DFT results

## α-cristobalite SiO2(101) with 4.9 F per nm², Si atom (bonded to N and 3 C) of intact adsorbed SiMe3(NMe2), coverage 0.61 per nm²
r2SCAN ΔSCF on r2SCAN+rVV10 geometries results
remark: not checked against measurements
Si 2p3/2 binding energy minus that of Si coordinated by one N and 3 C in gas-phase N-(trimethylsilyl)dimethylamine: 1.31 eV
initial-state part of the Si 2p3/2 shift (relative to Si bonded to N and 3 C in gaseous SiMe3(NMe2)): 1.95 eV
final-state (screening) part of the Si 2p3/2 shift (relative to Si bonded to N and 3 C in gaseous SiMe3(NMe2)): -0.64 eV

## bare Ru(0001), Si atom (bonded to H and 3 N) of intact adsorbed SiH(NMe2)3, coverage 0.99 per nm²
RPBE ΔSCF on r2SCAN+rVV10 geometries results
remark: not checked against measurements; at best metastable, as a reacted form is lower
core-level Si 2p3/2 binding-energy shift (relative to Si bonded to H and 3 N in gaseous SiH(NMe2)3, after adding the adsorbate-free surface's work function): 0.89 eV